Ni(111)/BaO-ended BaZrO3(001) interface by r2SCAN+rVV10 with HSE06 band edges => E_c − E_F at the interface 1.83 eV